Simulation summary

- TiI adsorbed on Si-terminated TiSi(210) (axes b < c < a): r2SCAN+rVV10//rev-vdW-DF2 (remark: the same calculation in rev-vdW-DF2 missed its lab check) reaction energy of formation from solid titanium, gaseous HI and gaseous H₂ -1.77 eV
- self-trapped holes (a peroxide at charge +2) in amorphous In-Zn oxide (In:Zn = 1:3), mean over sites at the top of the valence band, Fermi level at the conduction band minimum, against the perfect film: HSE06 hybrid DFT (remark: a learned potential made the glass; not checked against measurements, and a related check on crystals missed) ΔE_f (charge +2) 2.55 eV